DFT results

compound; space group; method; result
orthorhombic Y6Au5Zn; #65; r²SCAN; E_f -0.83 eV/atom
monoclinic Ba2SrLaS4; #10; r²SCAN+rVV10; density of electronic states at ε_F 0.26 per eV per atom
cubic TaCo2Zn; #225; r²SCAN; density of electronic states at ε_F 0.27 per eV per atom
Zr4AuC2S; P-6m2; r²SCAN; "avg. Bader vol. (Zr) 13.1 Å³; avg. Bader vol. (Au) 27.1 Å³; avg. Bader vol. (C) 15.0 Å³; avg. Bader vol. (S) 21.0 Å³"
tetragonal Ni9GaAs2; #123; r²SCAN; E_f -0.19 eV/atom
triclinic NaSCN·2H2O; #2; r²SCAN+rVV10; "in-plane electron mass 1.6 m_0; electron DOS effective mass 2.6 m_0; N_c at 300 K 1.1e+20 cm^-3; ΔE to next CB 0.16 eV; effective mass of holes 6.1 m_0; in-plane hole effective mass 7.1 m_0"
rhombohedral Sr12As6N; #148; r²SCAN+rVV10; "avg. Bader vol. (Sr) 24.1 Å³; avg. Bader vol. (As) 50.6 Å³; avg. Bader vol. (N) 37.5 Å³"
monoclinic Na2NiIO6; #12; r²SCAN; local magnetic moment on Ni 1.86 μ_B